We ran DFT-PBEsol on CaPt₅ (P6/mmm) and found that its average DOS within approximately ±0.2 eV of the Fermi level is 0.601 states/eV per atom. We ran DFT-PBEsol on MnFe₂Ni (I4/mmm) ((001) biaxial strain, ε = +1%) (remark: doubtful) and found that its average DOS within approximately ±0.2 eV of the Fermi level is 0.989 states/eV per atom, its average Fermi velocity is 2.489 10⁵ m/s, its spin polarisation of the electronic states near the Fermi level is -30.98 %, its largest atomic spin magnetic moment is 2.257 μ_B, its strain-induced change in total energy is 2.466 meV/atom and its average in-plane normal stress (+ tensile, − compressive) is 3.499 GPa. When SnGe (Pmna) (uniaxial strain ε = +1% along [010]) is calculated with DFT-PBEsol, the average DOS within approximately ±0.2 eV of the Fermi level is 0.109 states/eV per atom, the strain-induced change in total energy is 0.617 meV/atom and the applied uniaxial stress (σ > 0 for tension) is 0.770 GPa. When Sc₄B₂SbTe (P-6m2) is calculated with DFT-HSE06, the average DOS within approximately ±0.2 eV of the Fermi level is 0.547 states/eV per atom. When Mo₂CSi (P6₃/mmc) (cell parameters taken from Ti₂CSi) is calculated with DFT-PBEsol, the average DOS within approximately ±0.2 eV of the Fermi level is 0.622 states/eV per atom. When YCd₂ (P6/mmm) is calculated with MS2, the average DOS within approximately ±0.2 eV of the Fermi level is 0.677 states/eV per atom and the average Fermi velocity is 5.457 10⁵ m/s. We ran rev-vdW-DF2 on Hf₄CN₂ (I4/mmm) and found that its average DOS within approximately ±0.2 eV of the Fermi level is 0.456 states/eV per atom. We ran TASK on ZrPtSe₂Te₂ (P3m1) (uniaxial ε_[11-20] = +1.5%, ε_⊥ = 0) and found that its average DOS within approximately ±0.2 eV of the Fermi level is 0.103 states/eV per atom. We ran DFT-r2SCAN on Cr₃Ge (Pm-3n) ((001) in-plane biaxial strain of -3%, no out-of-plane cell relaxation) and found that its average DOS within approximately ±0.2 eV of the Fermi level is 0.678 states/eV per atom, its strain-induced change in total energy is 44.39 meV/atom and its average in-plane normal stress (+ tensile, − compressive) is -21.81 GPa. When SrPd₂Ga (R-3m) is calculated with DFT (LDA), the average DOS within approximately ±0.2 eV of the Fermi level is 0.467 states/eV per atom and the average Fermi velocity is 6.165 10⁵ m/s. We ran SG4 on Ta3Pt4Cu (Pmmm) and found that its average DOS within approximately ±0.2 eV of the Fermi level is 0.573 states/eV per atom. When L12 Pt3Ag (Pm-3m) (+1.6% uniaxial strain along [001], other dimensions held) is calculated with DFT-HSE06 (remark: doubtful), the average DOS within approximately ±0.2 eV of the Fermi level is 0.652 states/eV per atom. We ran DFT-HSE06 on Ta₂Nb₂CN₃ (Pmm2) and found that its average DOS within approximately ±0.2 eV of the Fermi level is 0.359 states/eV per atom. We ran DFT-HSE06 on Ru2CoAl3 (P4/mmm) and found that its average DOS within approximately ±0.2 eV of the Fermi level is 0.363 states/eV per atom, its G_Hill is 130.8 GPa, its Young's modulus (Voigt–Reuss–Hill average) is 325.6 GPa, its elastic modulus C11 is 382.0 GPa, its elastic modulus C12 is 108.9 GPa and its elastic modulus C13 is 137.4 GPa. We ran DFT (LDA) on ZrVAu (P4/nmm) (P = 2.5 GPa) and found that its average DOS within approximately ±0.2 eV of the Fermi level is 1.006 states/eV per atom. When NbAgCo₃Ni (R3m) is calculated with DFT-PBEsol, the average DOS within approximately ±0.2 eV of the Fermi level is 1.068 states/eV per atom, the spin polarisation of the electronic states near the Fermi level is -43.89 % and the largest atomic spin magnetic moment is 0.872 μ_B. When MgZrPdZn (F-43m) is calculated with DFT-PBEsol, the average DOS within approximately ±0.2 eV of the Fermi level is 0.500 states/eV per atom, the average Fermi velocity is 3.851 10⁵ m/s, the G_Hill is 45.01 GPa, the Young's modulus (Voigt–Reuss–Hill average) is 119.4 GPa, the elastic modulus C11 is 147.9 GPa and the elastic modulus C12 is 97.54 GPa. When TiRhSn (P6₃/mmc) is calculated with DFT-HSE06, the average DOS within approximately ±0.2 eV of the Fermi level is 0.424 states/eV per atom. We ran DFT (LDA) on Pb₂Zn₃S₃Te₂ (R3m) and found that its average DOS within approximately ±0.2 eV of the Fermi level is 0.143 states/eV per atom. We ran DFT-r2SCAN on BaLa₃Pd (Pm-3m) and found that its average DOS within approximately ±0.2 eV of the Fermi level is 2.253 states/eV per atom. We ran DFT-r2SCAN on HfSi2 (Cmcm) (on the lattice of NbSi2) and found that its average DOS within approximately ±0.2 eV of the Fermi level is 0.183 states/eV per atom. We ran rSCAN on AgZrRuRh (F-43m) and found that its average DOS within approximately ±0.2 eV of the Fermi level is 1.060 states/eV per atom and its average Fermi velocity is 2.703 10⁵ m/s. When InSnBi (F-43m) (cell parameters taken from AgSnBi) is calculated with DFT-PBEsol, the average DOS within approximately ±0.2 eV of the Fermi level is 0.574 states/eV per atom and the average Fermi velocity is 11.07 10⁵ m/s. When Nb₄ZnGaC₂ (P-6m2) is calculated with HSEsol, the average DOS within approximately ±0.2 eV of the Fermi level is 0.311 states/eV per atom.